Formula & Symmetry & Case & Method & Remark & Result \\
\hline
Al3Hf & I4/mmm & free-standing 2.88 nm thick (001) film, D022 structure, 13 atomic layers, both faces Al-terminated & RPBE on rescaled r²SCAN geometries & - & electronic density of states at the Fermi energy, N(E$_{F}$) 0.364 states/(eV atom) \\
reaction SiH2Cl2* → SiH2Cl* + Cl* on Si-terminated IrSi(011) (axes b < a < c) precovered with 2.5 CH2CHCH2 per nm² & - & surface cell area 1.57 nm² & harmonic transition-state theory on RPBE//rev-vdW-DF2 & DFT didn't follow the whole path & log10 of the backward rate constant in site⁻¹ s⁻¹ at 300 °C and unit coverages -5.8; decadic logarithm of the reactive sticking coefficient at 300 °C in the absence of blocking by the layer -17.0 \\
β-YF$_{3}$ & - & bromine substituting for fluorine, 4c site, 3 Y and 8 F neighbors at an average distance of 2.63 Å & r²SCAN with HSE06 band edges & such peaks were too low in GaN & peak photon energy emitted if electron capture by the +1 charge state is radiative 6.26 eV \\
OH-terminated α-cristobalite SiO$_{2}$(101) (4.9 single silanols/nm²) & - & etch step (*CH2)2(*O)SiF + HF(g) + NH3(g) → (*CH2)(*O)SiF2 + *CH3 + NH3(g) (HF breaking the Si-C back bond, with NH3 as the proton's relay; CH2 in place of two of the site's O neighbours), 1.63 nm² surface cell & ωB97M-V//r²SCAN+rVV10 with a CCSD(T) cluster correction & r2SCAN+rVV10 missed its lab check on barriers; a higher saddle may lie on the way; the saddle covers only a later part of the step; the saddle covers only part of the step & energy barrier of the back reaction from the adsorbed products 1.86 eV \\